Calculated properties

According to r2SCAN, an O atom (bonded to 3 Ga; 3.09 Å from the defect) at interstitial H (charge -1; as a hydroxyl; nearest metals Ga at 2.4 Å, Ga at 2.5 Å, Ga at 2.9 Å, Ga at 3.0 Å and Ga at 3.2 Å) in amorphous Ga-Zn-O with Ga:Zn = 5:1 (remark: not checked against measurements; a learned potential made the glass; metals trap two of the electrons; includes a lasting rearrangement of the glass; without the cell's charged background, about 0.2 eV higher per unit of positive charge; with the core hole its sign may differ) has an initial-state ΔBE(O 1s) vs. the O mean in the defect-free film of -0.37 eV and a ΔE_B(O 1s, initial state) with respect to the same site in the defect-free cell of -0.57 eV.
According to r2SCAN, an O atom (bonded to 1 In and 3 Zn; 2.84 Å from the defect) at interstitial H (charge -1; as a hydroxyl; nearest metals In at 2.4 Å, In at 2.7 Å, In at 2.7 Å, In at 2.8 Å and Zn at 2.8 Å) in amorphous In-Zn-O with In:Zn = 2:1 (remark: not checked against measurements; a learned potential made the glass; the structure isn't a minimum in HSE06; it may ionize in a larger cell; metals trap two of the electrons, and in HSE06 such forms are almost never as stable as charge +1; without the cell's charged background, about 0.2 eV higher per unit of positive charge; with the core hole its sign may differ) has an initial-state ΔBE(O 1s) vs. the O mean in the defect-free film of 0.10 eV and a ΔE_B(O 1s, initial state) with respect to the same site in the defect-free cell of -0.08 eV.
At the r2SCAN level, an O atom (bonded to 4 In; 2.92 Å from the defect) at interstitial H (charge -1; as H on metal; nearest metals In at 1.8 Å, In at 2.3 Å, In at 2.7 Å, In at 3.0 Å and Ga at 3.2 Å) in amorphous In-Ga-Zn oxide (In:Ga:Zn = 3:1:1) (remark: not checked against measurements; a learned potential made the glass; usually not the lowest form at this charge; without the cell's charged background, about 0.2 eV higher per unit of positive charge; with the core hole its sign may differ) shows an initial-state ΔBE(O 1s) vs. the O mean in the defect-free film of 0.24 eV and a ΔE_B(O 1s, initial state) with respect to the same site in the defect-free cell of -0.04 eV.
At the r2SCAN level, an O atom (bonded to 2 In and 1 Ga; to 1 In and 2 Ga without the defect; 1.65 Å from the defect) at an O vacancy holding one H (charge +1; as H on metal; the missing O was bonded to 1 In and 2 Ga; nearest metals Ga at 2.0 Å, In at 2.1 Å, Ga at 2.2 Å, Ga at 3.1 Å and In at 3.6 Å) in amorphous oxide with a metal composition of In:Ga:Zn = 1:4:1 (remark: not checked against measurements; a learned potential made the glass; without the cell's charged background, about 0.2 eV higher per unit of positive charge; with the core hole its sign may differ) shows an initial-state ΔBE(O 1s) vs. the O mean in the defect-free film of -0.40 eV and a ΔE_B(O 1s, initial state) with respect to the same site in the defect-free cell of -0.18 eV.
At the r2SCAN level, an O atom (bonded to 3 Ga; 2.45 Å from the defect) (the higher in shift of 2 such) at interstitial H (charge -1; as a hydroxyl; nearest metals Ga at 2.5 Å, Ga at 2.6 Å, Ga at 3.1 Å, Ga at 3.1 Å and Ga at 3.2 Å) in Ga2O3 (amorphous) (remark: not checked against measurements; a learned potential made the glass; metals trap two of the electrons; includes a lasting rearrangement of the glass; without the cell's charged background, about 0.2 eV higher per unit of positive charge; with the core hole its sign may differ) shows an initial-state ΔBE(O 1s) vs. the O mean in the defect-free film of 0.15 eV and a ΔE_B(O 1s, initial state) with respect to the same site in the defect-free cell of -0.15 eV.
According to r2SCAN, an O atom (bonded to 2 Ga and 1 Zn; 2.98 Å from the defect) at an O vacancy holding one H (charge +1; as H on metal; the missing O was bonded to 1 Ga and 3 Zn; nearest metals Ga at 1.8 Å, Zn at 2.0 Å, Zn at 2.5 Å, Zn at 2.7 Å and Ga at 3.2 Å) in amorphous Ga-Zn-O with Ga:Zn = 1:5 (remark: not checked against measurements; a learned potential made the glass; without the cell's charged background, about 0.2 eV higher per unit of positive charge; with the core hole its sign may differ) has an initial-state ΔBE(O 1s) vs. the O mean in the defect-free film of 0.12 eV and a ΔE_B(O 1s, initial state) with respect to the same site in the defect-free cell of 0.02 eV.
According to r2SCAN, an O atom (bonded to 4 In; to 3 In without the defect; 2.40 Å from the defect) at interstitial H (charge -1; as H on metal; nearest metals In at 1.8 Å, In at 2.0 Å, In at 2.1 Å, Ga at 3.2 Å and In at 3.5 Å) in amorphous In-Ga-O with In:Ga = 2:1 (remark: not checked against measurements; a learned potential made the glass; usually not the lowest form at this charge; without the cell's charged background, about 0.2 eV higher per unit of positive charge; with the core hole its sign may differ) has an initial-state ΔBE(O 1s) vs. the O mean in the defect-free film of 0.20 eV and a ΔE_B(O 1s, initial state) with respect to the same site in the defect-free cell of 0.28 eV.
At the r2SCAN level, an O atom (bonded to 1 In and 2 Zn; 2.86 Å from the defect) at interstitial H (charge -1; as H on metal; nearest metals Zn at 1.7 Å, In at 1.8 Å, Zn at 2.7 Å, Zn at 2.8 Å and Zn at 3.0 Å) in amorphous oxide with a metal composition of In:Ga:Zn = 2:1:3 (remark: not checked against measurements; a learned potential made the glass; usually not the lowest form at this charge; includes a lasting rearrangement of the glass; without the cell's charged background, about 0.2 eV higher per unit of positive charge; with the core hole its sign may differ) shows an initial-state ΔBE(O 1s) vs. the O mean in the defect-free film of -0.55 eV and a ΔE_B(O 1s, initial state) with respect to the same site in the defect-free cell of -0.22 eV.
At the r2SCAN level, an O atom (bonded to 4 Zn; 3.05 Å from the defect) at an O vacancy (charge 0; the missing O was bonded to 1 In and 3 Zn; nearest metals Zn at 1.5 Å, Zn at 1.5 Å, In at 2.1 Å, Zn at 2.5 Å and Zn at 3.0 Å) in amorphous In-Zn oxide (In:Zn = 1:3) (remark: not checked against measurements; a learned potential made the glass; it may ionize in a larger cell; with the core hole its sign may differ) shows an initial-state ΔBE(O 1s) vs. the O mean in the defect-free film of 0.46 eV and a ΔE_B(O 1s, initial state) with respect to the same site in the defect-free cell of -0.04 eV.
According to r2SCAN, an O atom (bonded to 4 In; 3.87 Å from the defect) at an O vacancy (charge 0; the missing O was bonded to 4 In; nearest metals In at 1.6 Å, In at 1.9 Å, In at 2.0 Å, In at 2.7 Å and In at 3.6 Å) in amorphous In-Ga-Zn oxide (In:Ga:Zn = 4:1:1) (remark: not checked against measurements; a learned potential made the glass; with the core hole its sign may differ) has an initial-state ΔBE(O 1s) vs. the O mean in the defect-free film of 0.10 eV and a ΔE_B(O 1s, initial state) with respect to the same site in the defect-free cell of 0.00 eV.
According to r2SCAN, an O atom (bonded to 2 In and 2 Zn; 3.58 Å from the defect) at an O vacancy (charge +2; the missing O was bonded to 2 In and 2 Zn; nearest metals Zn at 2.2 Å, Zn at 2.2 Å, Ga at 2.7 Å, In at 2.8 Å and In at 2.9 Å) in amorphous oxide with a metal composition of In:Ga:Zn = 1:1:4 (remark: not checked against measurements; a learned potential made the glass; without the cell's charged background, about 0.2 eV higher per unit of positive charge; with the core hole its sign may differ) has an initial-state ΔBE(O 1s) vs. the O mean in the defect-free film of -0.05 eV and a ΔE_B(O 1s, initial state) with respect to the same site in the defect-free cell of 0.13 eV.
At the r2SCAN level, an O atom (bonded to 1 In and 2 Zn; to 2 In and 2 Zn without the defect; 2.77 Å from the defect) at an O vacancy holding two H (charge +2; as one H on metal and a hydroxyl; the missing O was bonded to 1 In and 3 Zn; nearest metals Zn at 1.9 Å, Zn at 2.0 Å, In at 2.2 Å, Zn at 2.2 Å and Zn at 2.8 Å) in amorphous In-Zn oxide (In:Zn = 1:2) (remark: not checked against measurements; a learned potential made the glass; without the cell's charged background, about 0.2 eV higher per unit of positive charge; with the core hole its sign may differ) shows an initial-state ΔBE(O 1s) vs. the O mean in the defect-free film of -0.19 eV and a ΔE_B(O 1s, initial state) with respect to the same site in the defect-free cell of 0.27 eV.
At the r2SCAN level, an O atom (bonded to 2 Ga and 1 Zn; 3.20 Å from the defect) at an O vacancy holding one H (charge +1; as H on metal; the missing O was bonded to 2 Ga and 1 Zn; nearest metals Zn at 1.9 Å, Ga at 2.0 Å, Ga at 2.5 Å, Ga at 3.1 Å and Ga at 3.2 Å) in amorphous Ga-Zn-O with Ga:Zn = 2:1 (remark: not checked against measurements; a learned potential made the glass; without the cell's charged background, about 0.2 eV higher per unit of positive charge; with the core hole its sign may differ) shows an initial-state ΔBE(O 1s) vs. the O mean in the defect-free film of 0.30 eV and a ΔE_B(O 1s, initial state) with respect to the same site in the defect-free cell of 0.05 eV.
At the r2SCAN level, an O atom (bonded to 3 Ga; 3.85 Å from the defect) at an O vacancy (charge +2; the missing O was bonded to 3 Ga; nearest metals Ga at 1.9 Å, Ga at 1.9 Å, Ga at 2.0 Å, Ga at 3.5 Å and Ga at 3.6 Å) in amorphous In-Ga-O with In:Ga = 1:5 (remark: not checked against measurements; a learned potential made the glass; without the cell's charged background, about 0.2 eV higher per unit of positive charge; with the core hole its sign may differ) shows an initial-state ΔBE(O 1s) vs. the O mean in the defect-free film of 0.22 eV and a ΔE_B(O 1s, initial state) with respect to the same site in the defect-free cell of 0.31 eV.
According to r2SCAN, an O atom (bonded to 2 Ga and 1 Zn; 3.42 Å from the defect) at an O vacancy (charge 0; the missing O was bonded to 2 Ga and 1 Zn; nearest metals Ga at 1.5 Å, Ga at 1.7 Å, Zn at 2.5 Å, Ga at 3.5 Å and Ga at 3.8 Å) in amorphous Ga-Zn oxide (Ga:Zn = 1:1) (remark: not checked against measurements; a learned potential made the glass; with the core hole its sign may differ) has an initial-state ΔBE(O 1s) vs. the O mean in the defect-free film of 0.06 eV and a ΔE_B(O 1s, initial state) with respect to the same site in the defect-free cell of 0.11 eV.
According to r2SCAN, an O atom (bonded to 2 In and 1 Zn; 2.92 Å from the defect) at an O vacancy holding two H (charge 0; as two H on metals; the missing O was bonded to 1 In, 1 Ga and 1 Zn; nearest metals Ga at 1.7 Å, Zn at 2.1 Å, In at 2.2 Å, Zn at 3.4 Å and Ga at 3.5 Å) in amorphous In-Ga-Zn oxide (In:Ga:Zn = 2:1:2) (remark: not checked against measurements; a learned potential made the glass; with the core hole its sign may differ) has an initial-state ΔBE(O 1s) vs. the O mean in the defect-free film of 0.34 eV and a ΔE_B(O 1s, initial state) with respect to the same site in the defect-free cell of 0.22 eV.
At the r2SCAN level, an O atom (bonded to 3 In; 2.72 Å from the defect) at interstitial H (charge +1; as a hydroxyl; nearest metals In at 2.6 Å, In at 2.6 Å, In at 2.6 Å, In at 2.8 Å and In at 3.4 Å) in amorphous In-Zn oxide (In:Zn = 5:1) (remark: not checked against measurements; a learned potential made the glass; without the cell's charged background, about 0.2 eV higher per unit of positive charge; with the core hole its sign may differ) shows an initial-state ΔBE(O 1s) vs. the O mean in the defect-free film of 0.19 eV and a ΔE_B(O 1s, initial state) with respect to the same site in the defect-free cell of 0.14 eV.
According to r2SCAN, an O atom (bonded to 1 In and 2 Ga; 2.96 Å from the defect) at an O vacancy (charge 0; the missing O was bonded to 1 In, 1 Ga and 1 Zn; nearest metals Zn at 1.5 Å, In at 1.6 Å, Ga at 2.6 Å, Ga at 3.3 Å and In at 3.7 Å) in a-InGaZnO4 obtained at a quenching rate of 3 K ps⁻¹ (remark: not checked against measurements; a learned potential made the glass; with the core hole its sign may differ) has an initial-state ΔBE(O 1s) vs. the O mean in the defect-free film of -0.36 eV and a ΔE_B(O 1s, initial state) with respect to the same site in the defect-free cell of 0.04 eV.
At the r2SCAN level, an O atom (bonded to 1 In, 1 Ga and 1 Zn; 3.42 Å from the defect) at an O vacancy holding one H (charge +1; as H on metal; the missing O was bonded to 1 Ga and 2 Zn; nearest metals Ga at 1.9 Å, Zn at 1.9 Å, Zn at 2.5 Å, Ga at 3.3 Å and Zn at 3.4 Å) in amorphous oxide with a metal composition of In:Ga:Zn = 1:1:2 (remark: not checked against measurements; a learned potential made the glass; without the cell's charged background, about 0.2 eV higher per unit of positive charge; with the core hole its sign may differ) shows an initial-state ΔBE(O 1s) vs. the O mean in the defect-free film of 0.36 eV and a ΔE_B(O 1s, initial state) with respect to the same site in the defect-free cell of 0.14 eV.
At the r2SCAN level, an O atom (neighbours Ga at 1.81 Å (which has 4 O), Ga at 1.97 Å (6 O), In at 2.16 Å (6 O)) in amorphous oxide with a metal composition of In:Ga:Zn = 2:3:1 (pristine, quenched model 4) (remark: not checked against measurements; a learned potential made the glass) shows an initial-state ΔBE(O 1s) vs. the O mean in the defect-free film of -0.53 eV.
At the r2SCAN level, an O atom (bonded to 2 In and 2 Ga; to 1 In and 2 Ga without the defect; 3.91 Å from the defect) at an O vacancy holding one H (charge -1; as H on metal; the missing O was bonded to 1 In and 2 Ga; nearest metals Ga at 2.0 Å, Ga at 2.2 Å, In at 2.3 Å, In at 2.8 Å and In at 3.5 Å) in amorphous In-Ga-O with In:Ga = 1:1 (remark: not checked against measurements; a learned potential made the glass; metals trap two of the electrons, and in HSE06 such forms are almost never as stable as charge +1; includes a lasting rearrangement of the glass; without the cell's charged background, about 0.2 eV higher per unit of positive charge; with the core hole its sign may differ) shows an initial-state ΔBE(O 1s) vs. the O mean in the defect-free film of -0.20 eV and a ΔE_B(O 1s, initial state) with respect to the same site in the defect-free cell of -0.25 eV.
According to r2SCAN, an O atom (neighbours Ga at 1.79 Å (which has 4 O), Zn at 1.94 Å (4 O), In at 2.23 Å (4 O); 3.48 Å from the defect) at an O vacancy holding one H (charge -1; as H on metal; the missing O was bonded to 2 In, 1 Ga and 1 Zn; nearest metals Ga at 1.8 Å, In at 2.1 Å, In at 2.2 Å, Zn at 2.2 Å and In at 3.5 Å) in amorphous oxide with a metal composition of In:Ga:Zn = 5:1:3 (remark: not checked against measurements; a learned potential made the glass; it may ionize in a larger cell; metals trap two of the electrons, and in HSE06 such forms are almost never as stable as charge +1; without the cell's charged background, about 0.2 eV higher per unit of positive charge; with the core hole its sign may differ) has an initial-state ΔBE(O 1s) vs. the O mean in the defect-free film of -0.39 eV and a ΔE_B(O 1s, initial state) with respect to the same site in the defect-free cell of -0.41 eV.
According to r2SCAN, an O atom (bonded to 2 In and 1 Zn; 3.92 Å from the defect) at an O vacancy holding two H (charge 0; as one H on metal and a hydroxyl; the missing O was bonded to 2 In and 1 Ga; nearest metals Ga at 1.9 Å, In at 2.3 Å, In at 2.5 Å, Zn at 3.2 Å and Zn at 3.8 Å) in amorphous oxide with a metal composition of In:Ga:Zn = 5:1:6 (remark: not checked against measurements; a learned potential made the glass; it may ionize in a larger cell; with the core hole its sign may differ) has an initial-state ΔBE(O 1s) vs. the O mean in the defect-free film of 0.09 eV and a ΔE_B(O 1s, initial state) with respect to the same site in the defect-free cell of -0.16 eV.
According to r2SCAN, an O atom (neighbours In at 2.02 Å (which has 4 O), In at 2.10 Å (5 O), In at 2.12 Å (6 O); 3.16 Å from the defect) at an O vacancy (charge +2; the missing O was bonded to 2 In and 1 Ga; nearest metals Ga at 2.1 Å, In at 2.5 Å, In at 2.7 Å, In at 3.1 Å and In at 3.2 Å) in amorphous In-Ga-O with In:Ga = 3:1 (remark: not checked against measurements; a learned potential made the glass; without the cell's charged background, about 0.2 eV higher per unit of positive charge; with the core hole its sign may differ) has an initial-state ΔBE(O 1s) vs. the O mean in the defect-free film of -0.32 eV and a ΔE_B(O 1s, initial state) with respect to the same site in the defect-free cell of -0.73 eV.